Simulation summary

MnTeS2 (R-3m), +2% biaxial strain in the (0001) plane, other dimensions held; DFT (LDA); theoretical bandgap energy 0.00 eV
CsCl-type CoSi (Pm-3m, No. 221), -3% (001) biaxial strain; r2SCAN+rVV10; volume per atom 10.3 Å³ per atom